Compound & Space group & Functional & Result \\
\hline
Cs2CuF8 & C2/m & r2SCAN shifted to the HSE06 gap & long-wavelength limit of the optical refractive index n_∞ 1.63; high-frequency dielectric constant ε_∞ 2.67; index of refraction at 589 nm 1.74; birefringence Δn at long wavelengths 0.103; refractive-index anisotropy at 589 nm 0.178; photon energy at which the direct absorption coefficient reaches 1 μm⁻¹ 2.14 eV \\
SbOCl & C2/m & r2SCAN+rVV10 shifted to the HSE06 gap & long-wavelength limit of the optical refractive index n_∞ 1.98; high-frequency dielectric constant ε_∞ 3.92; index of refraction at 589 nm 2.05; birefringence Δn at long wavelengths 0.221; refractive-index anisotropy at 589 nm 0.266; Abbe value 20 \\
Cs2RbK2ReO6 & C2/m & r2SCAN shifted to the HSE06 gap & long-wavelength limit of the optical refractive index n_∞ 1.96; high-frequency dielectric constant ε_∞ 3.84; index of refraction at 589 nm 2.04; birefringence Δn at long wavelengths 0.052; refractive-index anisotropy at 589 nm 0.066; Abbe value 16 \\
RbTl2BiBr6 & R3 & r2SCAN shifted to the HSE06 gap+SOC & long-wavelength limit of the optical refractive index n_∞ 2.07; high-frequency dielectric constant ε_∞ 4.27; index of refraction at 589 nm 2.20; birefringence Δn at long wavelengths 0.035; refractive-index anisotropy at 589 nm 0.040; Abbe value 8.8 \\